DFT results

Compound; Space group; Functional; Result
CaPd₂P₂; No. 139; MACE-MPA-0 (machine-learned potential); volume 17 A^3/atom
Ta2NbCN2; P-6m2; DFT-PBEsol; bulk modulus B_0 334 GPa
ordered Sc₀.₅Al₀.₅N; No. 115; mBJ; computed band gap 3.5 eV
delafossite CuAlO2; R-3m; DFT-PBEsol; "C44 37.93 GPa; Poisson's ratio (Voigt–Reuss–Hill average) 0.304; longitudinal sound velocity v_l (polycrystalline) 7.549 km/s; v_t (polycrystal) 4.007 km/s; θ_D from elastic constants 620.3 K"